Computed values

formula & symmetry & functional & result \\
\hline
EuHCl & #129 & r²SCAN & averaged Eu self-IFC 89 N/m; averaged H self-IFC 47 N/m; averaged Cl self-IFC 56 N/m \\
Na2Pt(OH)6 & #147 & r2SCAN+rVV10 & averaged Na self-IFC 68 N/m; averaged Pt self-IFC 755 N/m; averaged O self-IFC 394 N/m; averaged H self-IFC 265 N/m \\
SrMg14VO16 (strontium magnesium vanadium oxide) & #47 & r2SCAN+U & averaged Sr self-IFC 347 N/m; averaged Mg self-IFC 162 N/m; averaged V self-IFC 308 N/m; averaged O self-IFC 182 N/m \\
Li2ZnGeO4 & #7 & r²SCAN & averaged Li self-IFC 77 N/m; averaged Zn self-IFC 190 N/m; averaged Ge self-IFC 592 N/m; averaged O self-IFC 246 N/m \\
CaFe2O4-type BaGd2O4 & - & r²SCAN & averaged Ba self-IFC 112 N/m; averaged Gd self-IFC 214 N/m; averaged O self-IFC 121 N/m \\
FeS2O6 & P-1 & r2SCAN+U & averaged Fe self-IFC 152 N/m; averaged S self-IFC 948 N/m; averaged O self-IFC 349 N/m \\
AgGaSiSe4 & I-4 & r2SCAN+rVV10 & averaged Ag self-IFC 54 N/m; averaged Ga self-IFC 157 N/m; averaged Si self-IFC 239 N/m; averaged Se self-IFC 141 N/m \\
Mn3AlTe6 & Pm & r2SCAN+rVV10 & averaged Mn self-IFC 86 N/m; averaged Al self-IFC 134 N/m; averaged Te self-IFC 82 N/m \\
La2O2(SeO4) & #15 & r²SCAN & averaged La self-IFC 186 N/m; averaged Se self-IFC 950 N/m; averaged O self-IFC 215 N/m \\
Y3O4Br & #63 & r²SCAN & averaged Y self-IFC 250 N/m; averaged O self-IFC 177 N/m; averaged Br self-IFC 42 N/m \\
C4H6ClN3Zn & P21/c & r2SCAN+rVV10 & averaged Zn self-IFC 171 N/m; averaged C self-IFC 844 N/m; averaged N self-IFC 643 N/m; averaged H self-IFC 224 N/m; averaged Cl self-IFC 70 N/m \\
Na2VOF4 & #15 & r2SCAN+U & averaged Na self-IFC 55 N/m; averaged V self-IFC 593 N/m; averaged O self-IFC 288 N/m; averaged F self-IFC 119 N/m \\
ordered Cd0.8Zn0.2S & #160 & r²SCAN & averaged Cd self-IFC 100 N/m; averaged Zn self-IFC 79 N/m; averaged S self-IFC 129 N/m \\
CaAl12Si4O27 & #147 & r²SCAN & averaged Ca self-IFC 72 N/m; averaged Al self-IFC 345 N/m; averaged Si self-IFC 634 N/m; averaged O self-IFC 324 N/m \\
Rb3V5O14 (rubidium vanadium oxide) & #157 & r²SCAN & averaged Rb self-IFC 33 N/m; averaged V self-IFC 685 N/m; averaged O self-IFC 247 N/m \\
AgCrHfS4 & Cm & r²SCAN & averaged Ag self-IFC 32 N/m; averaged Cr self-IFC 160 N/m; averaged Hf self-IFC 171 N/m; averaged S self-IFC 133 N/m \\
In7S10 & R32 & r2SCAN+rVV10 & averaged In self-IFC 159 N/m; averaged S self-IFC 127 N/m \\
tau7-Fe2Al3Si3 & - & r²SCAN & averaged Fe self-IFC 246 N/m; averaged Al self-IFC 148 N/m; averaged Si self-IFC 176 N/m \\
KBrF4 & I4/mcm & r²SCAN & averaged K self-IFC 41 N/m; averaged Br self-IFC 367 N/m; averaged F self-IFC 91 N/m \\
Fe3VSe4 (iron vanadium selenide) & #81 & r²SCAN & averaged Fe self-IFC 129 N/m; averaged V self-IFC 240 N/m; averaged Se self-IFC 147 N/m \\
BaMgVF6 (barium magnesium vanadium fluoride) & #163 & r2SCAN+U & averaged Ba self-IFC 101 N/m; averaged Mg self-IFC 198 N/m; averaged V self-IFC 263 N/m; averaged F self-IFC 101 N/m \\
Sr2MgP2 (strontium magnesium phosphide) & #36 & r2SCAN+rVV10 & averaged Sr self-IFC 80 N/m; averaged Mg self-IFC 93 N/m; averaged P self-IFC 99 N/m \\
AgMoO3F & #11 & r²SCAN & averaged Ag self-IFC 63 N/m; averaged Mo self-IFC 744 N/m; averaged O self-IFC 249 N/m; averaged F self-IFC 98 N/m \\
MgCrVS4 (magnesium chromium vanadium sulfide) & #74 & r²SCAN & averaged Mg self-IFC 112 N/m; averaged Cr self-IFC 185 N/m; averaged V self-IFC 138 N/m; averaged S self-IFC 138 N/m \\
BaAu2SiS4 & I222 & r2SCAN+rVV10 & averaged Ba self-IFC 48 N/m; averaged Au self-IFC 116 N/m; averaged Si self-IFC 286 N/m; averaged S self-IFC 155 N/m \\
Cu2FeAsO6 & #1 & r2SCAN+U & averaged Cu self-IFC 192 N/m; averaged Fe self-IFC 205 N/m; averaged As self-IFC 452 N/m; averaged O self-IFC 210 N/m \\
Ca2TiO4 (calcium titanium oxide) & #70 & r²SCAN & averaged Ca self-IFC 128 N/m; averaged Ti self-IFC 598 N/m; averaged O self-IFC 198 N/m \\
K5CuSb2 (potassium copper antimonide) & #166 & r2SCAN+rVV10 & averaged K self-IFC 24 N/m; averaged Cu self-IFC 77 N/m; averaged Sb self-IFC 69 N/m \\
Li2SiF6 & #150 & r²SCAN & averaged Li self-IFC 51 N/m; averaged Si self-IFC 650 N/m; averaged F self-IFC 190 N/m \\
Ba3Lu4O9 & R3 & r²SCAN & averaged Ba self-IFC 97 N/m; averaged Lu self-IFC 271 N/m; averaged O self-IFC 144 N/m \\
KPt2Se3 & R-3m & r2SCAN+rVV10 & averaged K self-IFC 26 N/m; averaged Pt self-IFC 238 N/m; averaged Se self-IFC 162 N/m \\
MgZr4N5 (magnesium zirconium nitride) & #87 & r²SCAN & averaged Mg self-IFC 130 N/m; averaged Zr self-IFC 244 N/m; averaged N self-IFC 197 N/m \\